formula  symmetry  method  result  expt.
orthorhombic La2SiN2S2  Pmmn  r2SCAN+rVV10  calculated Eg (direct) 1.20 eV  -
Cs2KCr3H12  Pmna  r2SCANh  calculated Eg (direct) 2.95 eV; mass density 3.14 g cm⁻³; decomposition energy (negative if stable) 25 meV per atom  -
orthorhombic MgB2C2  Pbcn  HSE06  calculated Eg (direct) 1.80 eV  -
BeF2  I41/a  r2SCAN0  calculated Eg (direct) 11.69 eV; mass density 1.56 g cm⁻³; decomposition energy (negative if stable) 14 meV per atom  BeF2 (amorphous, vitreous): density = 2 g/cm³
monoclinic Rh2BaSiS6  P21/c  r2SCAN  calculated Eg (direct) 1.29 eV  -
tetragonal Si2S5  I41/acd  r2SCAN+rVV10  calculated Eg (direct) 2.70 eV  -
triclinic Cu3GeSi2O9  P-1  r2SCAN+U  calculated Eg (direct) 2.58 eV  -
Gd3Ga5O12  P-3m1  HSE06  calculated Eg (direct) 3.55 eV  Gd3Ga5O12 (garnet, Ia-3d): band gap = 5.7 eV (298 K)